crystal	symmetry	system	method	result
tantalum indium carbide Ta₂InC	P6₃/mmc, hexagonal	-	SCAN	near-Fermi-level density of states (DOS, window half-width ≈ 0.2 eV) 0.407 states/eV per atom
LiZrS2	R3m	-	r²SCAN	near-Fermi-level density of states (DOS, window half-width ≈ 0.2 eV) 0.370 states/eV per atom; ⟨v_F⟩ 5.300 10⁵ m/s
intermetallic FeIr₆Pt	P4/mmm, tetragonal	-	PBEsol	near-Fermi-level density of states (DOS, window half-width ≈ 0.2 eV) 1.251 states/eV per atom; spin polarisation near the Fermi level 21.29 %; highest spin moment of any atom 2.406 μB
TiS₂ (titanium disulfide)	P3̄m1, trigonal	-	rev-vdW-DF2	near-Fermi-level density of states (DOS, window half-width ≈ 0.2 eV) 0.181 states/eV per atom; ⟨v_F⟩ 3.367 10⁵ m/s
vanadium tungsten sulfide VWS₄	P6̄m2, hexagonal	-	r2SCAN+rVV10	near-Fermi-level density of states (DOS, window half-width ≈ 0.2 eV) 0.141 states/eV per atom; spin polarisation near the Fermi level -57.48 %; highest spin moment of any atom 0.959 μB
B2 ScAg	Pm-3m	-	PBEsol	near-Fermi-level density of states (DOS, window half-width ≈ 0.2 eV) 0.866 states/eV per atom; ⟨v_F⟩ 4.275 10⁵ m/s; Hill-averaged shear modulus G_H 36.26 GPa; Young's modulus (Voigt–Reuss–Hill average) 96.08 GPa; C11 122.5 GPa; C12 75.93 GPa
hafnium niobium silicide HfNb₃Si₄	Pmmm, orthorhombic	at 16 GPa	LDA (VWN)	near-Fermi-level density of states (DOS, window half-width ≈ 0.2 eV) 0.472 states/eV per atom
Na2Mg5Sn3	I4/mmm	+2.25% biaxial strain in the (001) plane	TPSS	near-Fermi-level density of states (DOS, window half-width ≈ 0.2 eV) 0.301 states/eV per atom
TaWCSi	C2/m, monoclinic	-	PBEsol	near-Fermi-level density of states (DOS, window half-width ≈ 0.2 eV) 0.402 states/eV per atom
copper cobalt nitride Cu₂Co₂N	P4/mmm, tetragonal	-	PBEsol	near-Fermi-level density of states (DOS, window half-width ≈ 0.2 eV) 1.204 states/eV per atom; spin polarisation near the Fermi level -81.41 %; highest spin moment of any atom 1.658 μB
intermetallic Cu₃Ag₃Sn₂	P4mm, tetragonal	at 10 GPa	rev-vdW-DF2	near-Fermi-level density of states (DOS, window half-width ≈ 0.2 eV) 0.287 states/eV per atom
tantalum tungsten selenide TaWSe₄	P6̄m2, hexagonal	-2% uniaxial strain along [11-20]	PBE+D3(BJ)	near-Fermi-level density of states (DOS, window half-width ≈ 0.2 eV) 0.440 states/eV per atom; strain energy E_s 4.561 meV atom⁻¹; σ_uniaxial (tensile > 0) -3.549 GPa
MoSiC₂	P4̄m2, tetragonal	+1% biaxial strain in the (001) plane	WC	near-Fermi-level density of states (DOS, window half-width ≈ 0.2 eV) 0.681 states/eV per atom; ⟨v_F⟩ 3.851 10⁵ m/s
tungsten titanium oxide WTiO₄	Cmmm, orthorhombic	+3.38% shear strain between [100] and [010]	PBE	near-Fermi-level density of states (DOS, window half-width ≈ 0.2 eV) 0.640 states/eV per atom; strain energy E_s 1.725 meV atom⁻¹; shear component of the stress tensor 1.633 GPa
copper tin oxide CuSnO₂	P4mm, tetragonal	+1.5% uniaxial strain along [001]	WC	near-Fermi-level density of states (DOS, window half-width ≈ 0.2 eV) 0.435 states/eV per atom; ⟨v_F⟩ 3.311 10⁵ m/s
delta2-molybdenum mononitride	-	-	r2SCAN+SOC	near-Fermi-level density of states (DOS, window half-width ≈ 0.2 eV) 0.837 states/eV per atom; ⟨v_F⟩ 3.473 10⁵ m/s